Calculated properties

We ran r²SCAN on γ-tellurium dioxide and found that its ρ is 5.57 g/cm³, its ΔE vs. competing phases is -64 meV atom⁻¹ and its crystal binding energy relative to isolated atoms is 3.71 eV per atom. Experiment gives TeO2 (P41212) a cohesive energy of 241.8 kcal/mol. Experiment gives TeO2 (α (paratellurite), P41212) a density of 6 g/cm³ (single crystal).
We ran G0W0 with the Wannier-Mott model (from r²SCAN) on KB₅C [#62] and found that its lowest direct excitonic transition energy from G₀W₀ and the Bethe–Salpeter equation is 2.26 eV.